With PBEsol ΔSCF on r2SCAN+rVV10 geometries, we obtain for a surface Ru atom (bonded to H, 6 Al and 4 Ru, and to C of the adsorbate; 0.1 Å above the adsorbate-free surface's top heavy atom) beside reacted SiHMe3 (split into C2H6Si (on Ru), H (on Ru) and CH3 (on Ru)) on pristine RuAl(110) (coverage 1.00 per nm²) (remark: its lab check passed, but had no case like this; other products may be lower) a Ru 3d5/2 binding energy shift relative to the substrate peak of 0.12 eV.